{"compound": "solid Sn(C16H36N3O)2 (C16H36N3O has SMILES CC(C)(C)NCC([O-])(CNC(C)(C)C)CNC(C)(C)C)", "system": "molecular solid crystallizing in P21/c, primitive cell containing 4 formula units", "method": "rev-vdW-DF2", "ρ_calc [g cm⁻³]": 1.178, "unique-axis lattice constant [Å]": 15.479}
{"compound": "trimolybdenum silicide", "space_group": "#223", "system": "randomly distributed O interstitials, 12.0 defects per 100 lattice sites", "method": "GGA-PBEsol", "remark": "the interstitials may not be on their most stable site", "ρ_calc [g cm⁻³]": 8.76, "relative volume difference from the pristine crystal with the same number of sites (uncertain by 0.5 percentage points or more) [%]": 7.6}
{"compound": "amorphous In_1Ga_1Sn_1O_x", "method": "r²SCAN", "remark": "a learned potential made the glass; this method missed its lab check", "density [g/cm³]": 6.24}
{"compound": "zirconium nitride", "space_group": "#225", "system": "random substitution of zirconium by titanium, 12.0 defects per 100 lattice sites, i.e. 24% of the Zr sublattice", "method": "GGA-PBEsol", "ρ_calc [g cm⁻³]": 6.98, "relative volume difference from the pristine crystal with the same number of sites (uncertain by 0.5 percentage points or more) [%]": -4.6}
{"compound": "solid Ag3(C10H10F7N2)3 (C10H10F7N2 has SMILES CC(C)(C)c1cc(C(F)(F)C(F)(F)C(F)(F)F)n[n-]1)", "system": "P21/c molecular crystal, primitive cell of 4 formula units, disorder represented by an ordered model", "method": "rev-vdW-DF2", "ρ_calc [g cm⁻³]": 1.986, "unique-axis lattice constant [Å]": 30.641}
{"compound": "tetragonal (P42/nmc) Hf0.75Zr0.25O2 with Y on 12.5% of the cation sites and compensating vacancies on 3.12% of the O sites", "system": "stress-free, one quasi-random Hf21Zr7Y4O62 cell", "method": "r2SCAN+rVV10", "mass density ρ [g cm⁻³]": 8.915, "effective polar-mode frequency [cm⁻¹]": 225}
{"compound": "amorphous Ru50Ti50", "system": "melt-quenched", "method": "GGA-PBEsol", "remark": "a learned potential made the glass", "dens. [g cm⁻³]": 8.33}
{"compound": "cation-anion co-doped m-ZrO2 (P21/c), Al on 3.12% of cation sites, H on 1.56% of anion sites", "system": "fully relaxed, single Zr31AlO63H SQS", "method": "r2SCAN+rVV10", "mass density ρ [g cm⁻³]": 5.728, "effective polar-mode frequency [cm⁻¹]": 356}